First-principles data

With r²SCAN+rVV10//rev-vdW-DF2, we obtain for the Si-terminated IrSi(011) surface with adsorbed F atoms (lattice axes b < a < c) (1.57 nm² cell) (remark: not checked against measurements) a mean formation energy per adsorbate (0.6 per nm², against F2(g)) of -4.63 eV, a mean formation energy per adsorbate (2.5 per nm², against F2(g)) of -4.61 eV and a mean formation energy per adsorbate (5.1 per nm², against F2(g)) of -4.53 eV.
Calculations on SiH adlayer on the Ni(111) surface (0.85 nm² cell) with RPBE//rev-vdW-DF2 (remark: not checked against measurements; at best metastable in rev-vdW-DF2; lies above a mixture of thinner and denser layers in rev-vdW-DF2) yield a mean formation energy per adsorbate (16.5 per nm², against SiH4(g) and H2(g)) of 0.02 eV.
Calculations on an adlayer of MoCp on Mo/Si-terminated tetragonal MoSi2(110) (1.25 nm² cell) with optB88-vdW//rev-vdW-DF2 (remark: not checked against measurements) yield a mean formation energy per adsorbate (0.8 per nm², against Mo(s), CH4(g) and H2(g)) of 4.93 eV, a mean formation energy per adsorbate (2.4 per nm², against Mo(s), CH4(g) and H2(g)) of 4.63 eV, a mean formation energy per adsorbate (4.8 per nm², against Mo(s), CH4(g) and H2(g)) of 5.67 eV and a mean formation energy per adsorbate (5.6 per nm², against Mo(s), CH4(g) and H2(g)) of 6.06 eV.
With r²SCAN+rVV10//rev-vdW-DF2, we obtain for an adlayer of MoCp on Si-terminated Mo3Si(110) (1.35 nm² cell) (remark: not checked against measurements; at best metastable in rev-vdW-DF2; lies above a mixture of thinner and denser layers in rev-vdW-DF2) a mean formation energy per adsorbate (3.7 per nm², against Mo(s), CH4(g) and H2(g)) of 5.74 eV.
Calculations on an adlayer of OH on the Si termination of MnP-type RhSi(011) in the b < a < c setting (1.58 nm² cell) with rev-vdW-DF2 (remark: not checked against measurements; the surface itself rearranges; lies above a mixture of thinner and denser layers in rev-vdW-DF2) yield a mean formation energy per adsorbate (6.3 per nm², against H2O(g) and H2(g)) of -1.01 eV, a mean formation energy per adsorbate (7.6 per nm², against H2O(g) and H2(g)) of -0.89 eV, a mean formation energy per adsorbate (10.1 per nm², against H2O(g) and H2(g)) of -0.70 eV and a mean formation energy per adsorbate (12.6 per nm², against H2O(g) and H2(g)) of -0.61 eV.
With rev-vdW-DF2, we obtain for CN adlayer on Al-terminated RuAl(100) (1.07 nm² cell) (remark: not checked against measurements; at best metastable in rev-vdW-DF2; may be far too high, as forms that rebuild the surface were set aside) a mean formation energy per adsorbate (14.9 per nm², against CH4(g), NH3(g) and H2(g)) of 3.20 eV.
Calculations on HCOO adlayer on the Ru(0001) surface (1.02 nm² cell) with r²SCAN+rVV10//rev-vdW-DF2 (remark: a forced packing, past saturation) yield a mean formation energy per adsorbate (11.8 per nm², against H2O(g), CH4(g) and H2(g)) of 1.92 eV.
With RPBE//rev-vdW-DF2, we obtain for an adlayer of SiH3 on Si-terminated NiSi2(111) (1.15 nm² cell) (remark: not checked against measurements) a mean formation energy per adsorbate (7.8 per nm², against SiH4(g) and H2(g)) of 0.30 eV, a mean formation energy per adsorbate (8.7 per nm², against SiH4(g) and H2(g)) of 0.57 eV and a mean formation energy per adsorbate (9.5 per nm², against SiH4(g) and H2(g)) of 0.80 eV.
Calculations on an adlayer of atomic N on Si-terminated C49-TiSi2(021) (axes a < c < b) (1.36 nm² cell) with rev-vdW-DF2 (remark: not checked against measurements; the surface itself rearranges; at best metastable in rev-vdW-DF2; may be far too high, as forms that rebuild the surface were set aside) yield a mean formation energy per adsorbate (16.2 per nm², against N2(g)) of -0.92 eV.
Calculations on an adlayer of RhCp on Rh(111) (1.57 nm² cell) with rev-vdW-DF2 (remark: not checked against measurements; lies above a mixture of thinner and denser layers in rev-vdW-DF2) yield a mean formation energy per adsorbate (1.3 per nm², against Rh(s), CH4(g) and H2(g)) of 5.09 eV and a mean formation energy per adsorbate (5.1 per nm², against Rh(s), CH4(g) and H2(g)) of 5.75 eV.
With optB88-vdW//rev-vdW-DF2, we obtain for an adlayer of CH3O on Al/Ni-terminated NiAl(110) (0.94 nm² cell) (remark: not checked against measurements; the surface itself rearranges; at best metastable in rev-vdW-DF2; may be far too high, as forms that rebuild the surface were set aside) a mean formation energy per adsorbate (12.8 per nm², against CH4(g), H2O(g) and H2(g)) of 0.55 eV.
With optB88-vdW//rev-vdW-DF2, we obtain for CH overlayer on Al₃Sc(111) with both Al and Sc exposed (1.16 nm² cell) (remark: not checked against measurements; the surface itself rearranges; may be far too high, as forms that rebuild the surface were set aside) a mean formation energy per adsorbate (8.6 per nm², against CH4(g) and H2(g)) of 1.09 eV and a mean formation energy per adsorbate (9.5 per nm², against CH4(g) and H2(g)) of 1.10 eV.